| crystal | symmetry | method | remark | result |
|---|---|---|---|---|
| Mg3RhZn8 | R3m | r2SCAN | - | average Bader volume of Mg 6.2 Å3; average Bader volume of Rh 22.5 Å3; average Bader volume of Zn 17.4 Å3 |
| rhombohedral K4HgSb2 | R-3m, No. 166 | r2SCAN+rVV10 shifted to the HSE06 gap | - | RI at 589 nm (polarization ⊥ c) 2.50; refractive index n_c at 589 nm 4.36 |
| monoclinic CaCuGe2O6 | C2/c, No. 15 | r2SCAN | - | heat of formation -1.93 eV atom⁻¹ |
| monoclinic CrV2Se6 | C2/m, No. 12 | r2SCAN+rVV10 | - | fractional change in magnetic moment per fractional change in volume 0.33; hydrostatic bulk modulus 32.9 GPa |
| monoclinic Y6CTe3Se2 | C2/m, No. 12 | r2SCAN+rVV10 | - | zz component of the C electric-field-gradient tensor in its principal axis system 0.14 ×10²¹ V/m²; C quadrupolar asymmetry parameter η_Q 0.12; zz component of the Se electric-field-gradient tensor in its principal axis system -2.96 ×10²¹ V/m²; Se quadrupolar asymmetry parameter η_Q 0.08 |
| ZrCoAs2 | P4/nmm | r2SCAN | - | shear modulus 70.4 GPa; Young's modulus of elasticity 181 GPa; lateral contraction ratio ν 0.28; mass density 7.66 g/cm^3; hydrostatic bulk modulus 138 GPa; universal elastic anisotropy index 0.08 |
| tetragonal Ta2ZnGa2Al3 | P-4m2, No. 115 | r2SCAN | metallic, and in good metals electrons carry most of the heat | bulk/shear modulus ratio 1.35; longitudinal wave velocity 5.68 km s⁻¹; shear-wave speed c_s 3.47 km s⁻¹; average elastic wave velocity v_m 3.83 km s⁻¹; T_D 458 K; theoretical minimum κ_L 1.1 W/mK |
| tetragonal MgNi8 | I4/mmm, No. 139 | r2SCAN | - | mean Bader effective charge Q_B of Mg 1.59 e; mean Bader effective charge Q_B of Ni -0.20 e |
| triclinic Mg2Cr3O8 | P-1, No. 2 | r2SCAN+U | - | energy above hull (E_hull) 88 meV/atom; mass density 4.13 g/cm^3 |
| Y8Ge3AsTe4 | R-3m | r2SCAN+rVV10 | - | bare Drude plasma energy 2.72 eV; smallest principal value of unscreened ħω_p 2.53 eV; first (lowest) plasmon energy 0.72 eV; energy width of the transparent range above the plasmon 0.06 eV; solar-weighted absorptance of an optically thick sample 64 %; VLT (10 nm film) 40 % |
| monoclinic CoMn2Ti2S8 | C2/m, No. 12 | r2SCAN | - | resistivity × MFP, worst axis 83.5 ×10⁻¹⁶ Ω m²; spin polarization of the current 100 % |
| hexagonal Y2Ni3Ga | P63/mmc, No. 194 | r2SCAN | - | bulk modulus B 116 GPa |
| hexagonal Ac3MnAlS7 | P63, No. 173 | r2SCAN + SOC | - | magnetic anisotropy constant K -0.082 MJ/m³; MCA energy -0.15 meV per magnetic atom |
| rhombohedral CaMgPd4Sn2 | R-3m, No. 166 | r2SCAN | - | heat of formation -0.69 eV atom⁻¹ |
| UZrN2 | R-3m | r2SCAN | - | D(E_F) with spin-orbit interaction 0.42 per eV per atom |
| monoclinic HfZr2Pd4P4 | Pm, No. 6 | r2SCAN | - | P 3p orbital occupancy per atom 3.8; occupied P 3p band center relative to the Fermi level -4.31 eV |